{"compound": "Ti5Ga2Si", "space_group": "I4/mcm", "method": "r2SCAN", "Curie–Weiss temperature [K]": 346}
{"compound": "La4Sn2P", "space_group": "C2/m", "method": "r2SCAN", "Curie–Weiss temperature [K]": 218}
{"compound": "Cs2MnO4 (caesium manganate)", "space_group": "Pnma", "method": "r²SCAN+U", "Curie–Weiss temperature [K]": 1.6}
{"compound": "CoRuO4", "space_group": "P21/c", "method": "r2SCAN", "Curie–Weiss temperature [K]": -963}